First-principles data

Within PET-OMat-S (machine-learned potential), CaCu2P2 (I4/mmm) is found to have a lowest optical phonon at the zone centre (negative if imaginary) of -34.14 cm⁻¹. Within MACE-MPA-0 (machine-learned potential), K2TaNbO6 (Imm2) (+2% biaxial strain in the (010) plane) is found to have an energy relative to the unstrained cell of 5.181 meV/atom and a mean in-plane stress, positive in tension of 2.794 GPa.